As2Se3 in C2/m, O on Se's site, on the 4i site with 3 As neighbours at a mean 2.64 Å
functional: DD-RSH-CAM
remark: a lower state may be missing; a charge may not be stable; this method missed its lab check
transition level (0/2−) above E$_v$: 0.67 eV
transition level (0/2−) below E$_c$: 0.27 eV

Mo interstitial in a-Al$_2$O$_3$, averaged over the lowest-energy site in each cell
functional: r2SCAN
remark: not checked against measurements; a learned potential made the glass
transition level (4+/3+) above E$_v$: 1.11 eV
triple donor level (3+/2+) above E$_v$: 2.68 eV
transition level (2+/0) above E$_v$: 3.25 eV

zinc-blende GaAs, vanadium substituting for gallium, spin magnetic moments of 2 and 3 μB in charge states 0 and -1, respectively
functional: HISS
remark: this method missed its lab check
acceptor level (0/1−) above E$_v$: 1.14 eV
acceptor level (0/1−) below E$_c$: 0.58 eV

extra Zn atom in porous organosilicate glass (SiCOH) with two methyl groups to three Si, averaged over the lowest-energy site in each cell
functional: DD-PBE0 on r2SCAN geometries
remark: not checked against measurements; the glass is a bond-switching model
double donor level (2+/1+) above E$_v$: 4.88 eV
donor level (1+/0) above E$_v$: 4.88 eV

cubic BP, chlorine in an interstitial position
functional: HSE06
remark: a lower state may be missing; this method missed its lab check
donor level (1+/0) above E$_v$: 1.39 eV
donor level (1+/0) below E$_c$: 0.58 eV

cubic SrTiO$_3$ in No. 221, ruthenium in an interstitial position
functional: HSE06
remark: a lower state may be missing; less sure for a partly filled d or f shell; the host's gap is unsure; this method missed its lab check
transition level (4+/3+) above E$_v$: 0.88 eV
transition level (4+/3+) below E$_c$: 2.45 eV
transition level (3+/1+) above E$_v$: 2.05 eV
transition level (3+/1+) below E$_c$: 1.28 eV
donor level (1+/0) above E$_v$: 2.65 eV
donor level (1+/0) below E$_c$: 0.68 eV

β-Si$_3$N$_4$, iridium substituting for silicon, total spin moment of 1 μB in the -2 charge state and 0 μB in the -3 charge state, with a metastable structure in the -2 charge state
functional: r2SCAN
remark: the spin is unsure; this method missed its lab check
triple acceptor level (2−/3−) above E$_v$: 3.62 eV
triple acceptor level (2−/3−) below E$_c$: 1.37 eV

MgO in Fm-3m, S on O's site
functional: HSE06
remark: a charge may not be stable; the host's gap may be too narrow
transition level (3+/1+) above E$_v$: 0.00 eV
transition level (3+/1+) below E$_c$: 6.53 eV

zinc-blende GeSi in No. 216, potassium in an interstitial position
functional: HSE06 + a hydrogenic model with r2SCAN's band mass
remark: a lower state may be missing; this method missed its lab check
donor level (1+/0) above E$_v$: 1.07 eV
donor level (1+/0) below E$_c$: 0.02 eV

additional molybdenum atom in an amorphous SiOCN matrix containing 11% hydrogen, averaged over the lowest-energy site in each cell
functional: DD-PBE0 on r2SCAN geometries
remark: not checked against measurements; the glass is a bond-switching model
donor level (1+/0) above E$_v$: 3.68 eV

α-quartz SiO$_2$ in No. 154, mercury substituting for silicon, charge-state-specific ground-state geometry
functional: r2SCAN
remark: a doubtful state; not checked against measurements
acceptor level (0/1−) above E$_v$: 1.75 eV

wurtzite BeO in No. 186, zirconium substituting for beryllium
functional: G0W0 from r2SCAN + r2SCAN relaxation energies
remark: less sure for a partly filled d or f shell; an unsure finite-size correction; the host's gap may be too narrow; not converged with the cell's size; not checked against measurements
double donor level (2+/1+) above E$_v$: 5.90 eV
transition level (2−/4−) above E$_v$: 9.80 eV

free-standing 2H-MoSe$_2$ monolayer with Mn at the Mo site
functional: r2SCAN+rVV10
remark: such values missed their lab check
donor level (1+/0) above E$_v$: 0.39 eV
donor level (1+/0) below E$_c$: 1.18 eV
CTL (+1/0) w.r.t. vacuum: -5.19 eV
acceptor level (0/1−) above E$_v$: 1.19 eV
acceptor level (0/1−) below E$_c$: 0.38 eV
CTL (0/-1) w.r.t. vacuum: -4.39 eV

zinc-blende GaP in F-43m, vacancy of P, in its lowest form at each charge
functional: HSE06
remark: not checked against measurements
transition level (3+/1+) above E$_v$: 0.22 eV
rate of change with pressure of E$_T$ − E$_V$ for the (+3/+1) level: -88 meV/GPa
rate of change with pressure of E$_C$ − E$_T$ for the (+3/+1) level: 68 meV/GPa

corundum (Al$_2$O$_3$), hydrogen in an interstitial position
functional: r2SCAN with HSE06 band edges
remark: the host's gap may be too narrow
transition level (1+/1−) above E$_v$: 5.50 eV
transition level (1+/1−) below E$_c$: 2.61 eV

monoclinic HfO$_2$, complex of hydrogen in an interstitial position and nitrogen substituting for oxygen, O site, CN = 4 (Hf), d$_{avg}$ = 2.20 Å, M = 1 μB (q = -1), 0 μB (q = -2), metastable at q = -1
functional: HISS
remark: one charge is never the lowest (negative U); the pair isn't bound at some charges; this method missed its lab check
double acceptor level (1−/2−) above E$_v$: 3.44 eV
double acceptor level (1−/2−) below E$_c$: 3.14 eV